We ran GGA-PBEsol on Mn2TiCa2O8 (space group C2/m, monoclinic) and found that its mean distance from Mn to its 6 nearest neighbours is 1.912 Å and its mean distance from Ti to its 6 nearest neighbours is 1.955 Å. We ran GGA-PBEsol on Mn2ScS3 (space group Immm, orthorhombic) and found that its mean distance from Mn to its 6 nearest neighbours is 2.535 Å. When ZnMn3F8 (space group P2/m, monoclinic) is calculated with GGA-PBE, the mean distance from Mn to its 6 nearest neighbours is 2.149 Å.